* Cu$_{2}$Pd$_{5}$NiMg$_{8}$ (P2/m): EAM (force field) (remark: doubtful: this method may have relaxed the cell to another structure than the given one) energy of mixing from Mg4Pd3Cu and Mg4Ni3Cu in the R-3m structure 2.387 meV/atom